Q: What does BLYP give for Ru$_2$BiSb in Pmc2$_1$, orthorhombic (superlattice period 1 + 1)?
A: The mean density of states in a window of roughly ±0.4 eV centred on E$_F$ is 0.901 states/eV per atom.

Task: estimate the PET-MAD-S 1.6 (machine-learned potential) result for RhAuCd$_4$ in P4/mmm, tetragonal.
Answer: VRH shear modulus G 10.26 GPa, Young's modulus E in the Hill approximation 29.41 GPa, elastic stiffness constant C$_{11}$ 83.69 GPa, elastic stiffness constant C$_{12}$ 69.62 GPa, elastic stiffness constant C$_{13}$ 66.20 GPa and elastic stiffness constant C$_{33}$ 86.09 GPa

As measured, AuIn (phase not stated) has a band gap of 0 eV (a metal, no gap).
Q: What does r2SCAN meta-GGA give for AuIn in P6$_3$/mmc, hexagonal?
A: The theoretical E$_g$ is 0.00 eV.

Task: estimate the PET-OMAD-S (machine-learned potential) result for Cu$_6$TiIn in Pmm2, orthorhombic (superlattice period 1 + 1).
Answer: mean atomic volume 13.0 A^3/atom